r²SCAN ΔSCF on r²SCAN+rVV10 geometries gives a surface N atom (bonded to H and Si, and to Zr of the adsorbate; donating an H bond to N; level with the adsorbate-free surface's top heavy atom) beside the adsorbed product of the step N-Zr(C5H5)(NMe2)2* + NH3 → N-Zr(C5H5)(NH2)(NMe2)* + HNMe2 (earlier: ZrCp(NMe2)3 binds at N-H and loses NMe2 as HNMe2) on (0001) surface of β-Si$_{3}$N$_{4}$ with NH$_{2}$ and NH coverages of 6.0 and 6.0 nm⁻² (coverage 0.67 × 10¹⁴ cm⁻²) (remark: its lab check passed, but had no case like this; the product may have lower forms) a N 1s core-electron binding energy (CEBE) from the adsorbate-free substrate's vacuum level on a scale anchored to one measured line of 400.28 eV, a N 1s chemical shift referenced to the substrate's own N 1s line of -0.14 eV, an initial-state contribution to the substrate-referenced nitrogen 1s binding-energy shift of -0.07 eV and a relaxation contribution to the N 1s chemical shift with respect to the substrate peak of -0.07 eV.

r²SCAN ΔSCF on r²SCAN+rVV10 geometries predicts that an N atom (in a molecule with no bond to the surface; bonded to 2 H and C; accepting an H bond from O) of intact adsorbed aniline on non-crystalline SiO$_{2}$ carrying 4.1 OH per nm² of surface (coverage 0.69 × 10¹⁴ cm⁻²) (remark: its lab check passed, but had no case like this; one small patch, and a learned potential made the glass; the surface is metastable, as it has a lower form) has a N 1s core-electron binding energy (CEBE) from the adsorbate-free substrate's vacuum level on a scale anchored to one measured line of 405.30 eV.